Calculations on a native C interstitial adjacent to a substitutional Ti impurity at the Si site in 4H-silicon carbide in P6₃mc (polytype: 4H, site: Si (k), charge: +1, electron spin: 1/2, symmetry: ~Cs) with PBEsol on HSE06 geometries (remark: this charge is never the stable one) yield a N↑ − N↓ summed over all C atoms of 0.58 electrons, a N↑ − N↓ summed over all Si atoms of 0.14 electrons and a N↑ − N↓ summed over all Ti atoms of 0.28 electrons.

With r2SCAN on HSE06 geometries, we obtain for an O-site vacancy adjacent to a substitutional C impurity at the O site in β-gallium oxide in C2/m (charge state -1, total spin 1/2, on two O sites coordinated by 3 and 4 Ga atoms at average distances of 1.91 and 2.01 Å respectively, approximate point group Cs) (remark: this charge is never the stable one) a N↑ − N↓ summed over all C atoms of 0.06 electrons, a N↑ − N↓ summed over all Ga atoms of 0.61 electrons and a N↑ − N↓ summed over all O atoms of 0.33 electrons.

With HSE06, we obtain for a substitutional C impurity at the O site adjacent to a substitutional C impurity at the O site in HfZrO₄ (HZO) in Pc (polar orthorhombic, alternating Hf and Zr (001) layers, -1 charge state, spin 1/2, occupying the O site coordinated by 2 Hf and 2 Zr (average distance 2.19 Å) and the O site coordinated by 2 Hf and 2 Zr (average distance 2.19 Å), near-C1 point symmetry) (remark: this charge is never the stable one) a N↑ − N↓ summed over all C atoms of 0.61 electrons, a N↑ − N↓ summed over all Hf atoms of 0.24 electrons, a N↑ − N↓ summed over all O atoms of 0.13 electrons and a N↑ − N↓ summed over all Zr atoms of 0.01 electrons.

With PBEsol on HSE06 geometries, we obtain for Mg on a lattice site adjacent to Ge on a lattice site in C (carbon) in Fd-3m (Q = -1, S = 1/2, point group ~Cs) a N↑ − N↓ summed over all C atoms of 0.96 electrons, a N↑ − N↓ summed over all Ge atoms of 0.01 electrons and a N↑ − N↓ summed over all Mg atoms of 0.02 electrons.